Simulation summary

- amorphous SiO2 surface model (OH coverage = 4.1 nm⁻²), band of the antisymmetric Si-O stretch of O bonded to two Si (one mode per cell) at the reacting site after the step O-SiHCl2* + H2O → O-SiHCl(OH)* + HCl (earlier: SiHCl3 binds at O-H and loses Cl as HCl), simulation cell of 1.5 nm²: rev-vdW-DF2 (remark: such values missed their lab check in r2SCAN+rVV10; one small patch, and a learned potential made the glass; the product may have lower forms) band position (harmonic approximation) 1073 cm-1
- silicon (001) (clean, 2x1 reconstruction), band of the Si-H stretch of SiH bonded to three Si (one mode per cell) at the reacting site after the step Si2H6(g) → Si2H5* + H* (at neighbouring atoms of two dimers in one row (bare Si and bare Ge)), simulation cell of 2.4 nm²: rev-vdW-DF2 (remark: the product may have lower forms) band position (harmonic approximation) 2063 cm-1